Simulation summary

Task: estimate the r2SCAN+U result for Cu2ZnB2O6 [P21/c, No. 14].
Answer: Cu 3d orbital occupancy per atom 9.2, centre of gravity of the occupied Cu 3d states with respect to the top of the valence band -3.33 eV, Zn 3d orbital occupancy per atom 9.9, centre of gravity of the occupied Zn 3d states with respect to the top of the valence band -4.21 eV, B 2p orbital occupancy per atom 1.1 and centre of gravity of the occupied B 2p states with respect to the top of the valence band -5.49 eV

Q: What does r2SCAN give for TmMn6Ga2Sn4 [P6/mmm, No. 191]?
A: The average Bader charge of Tm is 1.56 e, the average Bader charge of Mn is 0.23 e, the average Bader charge of Ga is -0.74 e and the average Bader charge of Sn is -0.37 e.

Q: What does r2SCAN+rVV10 give for C12H10Cl2N2S2 [Cc]?
A: The formation energy from the elements is -0.06 eV atom⁻¹.

Task: estimate the r2SCAN+rVV10 result for YMgSb [I4/mmm].
Answer: volume-normalised absorption cross-section of a small spherical particle in water over 400–700 nm 13 μm²/μm³ and volume-normalised absorption cross-section of a small spherical particle in water over 700–1350 nm 10 μm²/μm³